Simulation summary

At the DFT-PBEsol level, the CdFrP (100) surface (P4/nmm, tetragonal) (film thickness 6.7 Å) shows an ionization energy of 3.20 eV.
According to DFT-HSE06, the Pd7Ti (100) surface (I4/mmm, tetragonal) (film thickness 5.8 Å) has a work function of 4.72 eV.
According to DFT-PBEsol, In substituting for Fe in FeRh2S4 (I41/amd) (1 in 4) (remark: doubtful) has a density of states within about 0.4 eV of the Fermi level of 0.504 states/eV per atom, a spin polarisation near the Fermi level of -19.36 %, a net spin moment of the cell of 3.474 μB and a largest spin moment on one atom of 2.267 μB.
According to DFT-PBEsol, the Ba4CuPdZn2 (11-20) surface (P-6m2, hexagonal) (film thickness 8.9 Å) has a work function of 2.64 eV.
According to SevenNet-l3i5 (machine-learned potential), a S-for-O substitution in O2RbYb (R-3m, rhombohedral) (1-in-14 replacement) has a substitution energy of 1.72 eV.
According to AM05, a (100) film of Zr2ZnAl (about 11 Å thick ({110} on the underlying tetragonal axes), with Tl for the outermost Al) has a work function of 3.36 eV.
At the DFT-HSE06 level, the Bi5Sn2Sr4 (001) surface (P2/m, monoclinic) (film thickness 9.9 Å) shows a calculated band gap of 0.00 eV.
At the DFT (LDA) level, the antifluorite Mg2Si (111) surface (film thickness 11.0 Å) shows an ionization energy of 3.52 eV.
At the DFT-r2SCAN level, C4CrMo5N6Ta4 (P3m1, trigonal) (two solute atoms far from each other) shows a lattice constant a of 5.811 Å, a lattice constant c of 14.13 Å and a shortest distance between the two Cr atoms of 5.659 Å.
According to DFT-r2SCAN, Cl2F2HNa5 (C2/m, monoclinic) has a density of 2.284 g/cm³, a mean distance to the nearest neighbour of 2.417 Å, a lattice constant a of 11.88 Å, a lattice constant b of 3.559 Å, a lattice constant c of 8.823 Å and a β of the conventional cell of 118.8 °.
According to DFT-PBEsol, ordered Al0.75Ga0.25B2 (Fmmm, orthorhombic) has a density of states within about 0.4 eV of the Fermi level of 0.133 states/eV per atom and an energy of mixing from AlB2 and GaB2 in the P6/mmm structure of 11.59 meV/atom.
At the DFT-HSE06 level, the CaO2 (001) surface (Immm, orthorhombic) (film thickness 6.8 Å) shows a mean distance to the nearest neighbour of 1.763 Å, a distance between the film's outermost nuclei of 4.586 Å and a shortest distance between two atoms of 1.464 Å.
According to DFT-HSE06, the (001) surface of In2S2Se (C2/c) (11.9 Å film) has an ionization energy of 6.95 eV.
According to DFT-r2SCAN, a slab cut parallel to the (100) plane of EuFSbZn (approximately 8 Å thick) has a largest spin moment on one atom of 6.585 μB.
At the DFT (LDA) level, a Ta-for-W substitution (site 2 of 3) in ReS2Se6W3 (Pm, monoclinic) (1-in-6 replacement) shows a density of states within about 0.4 eV of the Fermi level of 0.281 states/eV per atom.
At the vdW-DF-cx level, CaFePN (P4/nmm) (remark: doubtful: it includes the strain energy of another functional's geometry) shows a formation energy of -1.19 eV/atom.
According to HSE06+D3(BJ), a sheet of SbTeCl (remark: doubtful) has an ionization energy of 5.98 eV.
According to DFT-r2SCAN, the Ir5Rh4 (001) surface (Immm, orthorhombic) (film thickness 5.7 Å) has a mean distance to the nearest neighbour of 2.642 Å, a distance between the film's outermost nuclei of 3.712 Å and a shortest distance between two atoms of 2.635 Å.
According to HSE06+D3(BJ), a freestanding sheet of CoO2 (R-3m, rhombohedral) (2L) has a net magnetic moment of 0.33 μB/atom.
At the PBEsol+D3(BJ) level, Se substituting for Cl (6-fold site) in CsLiCl2 (P4/nmm) (1 in 16) (remark: doubtful: it includes the strain energy of another functional's geometry) shows a substitution energy of 3.81 eV.
At the DFT-HSE06 level, a Hf-for-Mo substitution in CuMoNb2 (P4/mmm, tetragonal) (1-in-8 replacement) shows a density of states within about 0.4 eV of the Fermi level of 0.644 states/eV per atom.
According to DFT-r2SCAN, Ga2Ni5Sb (I4/mmm, tetragonal) has a lattice constant a of 3.741 Å and a lattice constant c of 14.04 Å.
According to r2SCAN+D3(BJ)-ATM, an As-for-P substitution in AlPSe3 (C2/m, monoclinic) (1-in-6 replacement) has a calculated widest gap near the Fermi level of 0.927 eV and a calculated gap between filled and empty levels of 0.927 eV.
At the r2SCAN+D3(BJ) level, a sheet of dehydroxylated pyrophyllite (Al2Si4O11) (P-1) (2 layers) shows a cleavage energy of 0.26 J/m2.
According to DFT-PBEsol, the GeHfRu2 (110) surface (Fm-3m, cubic) (film thickness 8.8 Å) has a surface energy of 2.28 J/m2.
At the DFT-PBEsol level, CdSSe4TeZn5 (P3, trigonal) shows a mean electron effective mass of 0.10 m_e.
At the HISS level, C2Cr4PZn (P-6m2, hexagonal) shows a calculated band gap of 0.00 eV.
At the SCAN level, a neutral Cs vacancy in CsH (P63/mmc) (36-atom cell, Cs-rich) (remark: doubtful: it includes the strain energy of another functional's geometry) shows a formation energy of 3.02 eV.
At the DFT-r2SCAN level, the AlCu2Ta (110) surface (P4/mmm, tetragonal) (film thickness 4.0 Å) shows a surface energy of 1.85 J/m2.
At the r2SCAN+D3(BJ) level, a neutral Ca vacancy (site 1 of 2) in Ca4Sn3GeN8 (R-3m) (32-atom cell) shows a net spin moment of the cell of 1.969 μB and a largest spin moment on one atom of 0.161 μB.
According to EAM (force field), the (110) surface of MgPd2Cu (Fm-3m) (4.3 Å film) has a surface energy of 0.77 J/m2.
According to DFT-r2SCAN, a Nb-for-Zr substitution in BInTi2Zr (P2/m, monoclinic) (1-in-6 replacement) has a lattice constant a of 4.359 Å, a lattice constant b of 4.358 Å, a lattice constant c of 4.565 Å, a mean distance from the doped site to its 2 nearest neighbours of 2.225 Å and a change in volume per atom of -1.117 %.